CuNi2GeO6 in R3 was studied in optPBE-vdW, where its DOS near E_F (about ±0.4 eV) equals 0.438 states/eV per atom, its spin polarisation near the Fermi level equals -43.28 % and its largest atomic spin magnetic moment equals 1.382 μ_B.
Within HSE, the Zr(Pt)[0] defect in Zr₂PtPdCu₂In₂ in P4̄m2 (32-atom host supercell) is found to have a DOS near E_F (about ±0.4 eV) of 0.428 states/eV per atom.
Within vdW-DF3-opt2, Mg₄PtCu in I422 is found to have a DOS near E_F (about ±0.4 eV) of 0.398 states/eV per atom.
Within HSE, InAu₂Bi in Pmmn is found to have a DOS near E_F (about ±0.4 eV) of 0.333 states/eV per atom.